First-principles data

aqueous cleavage of the Si-H bond of Si(OH)-H on an edge of a ten-atom cage cut from silicon and capped with H, as on a (100) face (a cluster model of silicon) by OH⁻, plus 3 explicit H2O, etchant conc. 1 M, proceeding associatively by ωB97M-V/C-PCM//B3LYP-D4 (remark: this method missed its lab check; the change with temperature is unreliable) => log10 of the Eyring rate constant per bond (s⁻¹) at 80 °C and 1 M etchant 3.8
Si-N cleavage reaction in the SiN_x wet etch by aqueous H3PO4 (model cluster Si(OH)3-N(SiH3)2), plus 3 explicit H2O, etchant conc. 1 M, proceeding associatively by PBE0-D3(BJ)/SMD//B3LYP-D4 (remark: this method missed its lab check; the change with temperature is unreliable; ωB97M-V's Si-N barriers are far below those from measured etch rates) => log10 of the Eyring rate constant per bond (s⁻¹) at 80 °C and 1 M etchant 0.0, log10 of the Eyring rate constant per bond (s⁻¹) at 160 °C and 1 M etchant 0.2